Calculated properties

According to r2SCAN + spin-orbit coupling, ZrTaN$_{3}$ (space group Pnma) has a spin-orbit-induced spin splitting in the valence band of 0.00 meV, a valence-band linear Rashba/Dresselhaus spin-splitting coefficient of 0.00 eV Å, a conduction-band spin splitting Δ$_{c}$ of 0.00 meV and a spin-splitting coefficient α for conduction electrons of 0.00 eV Å.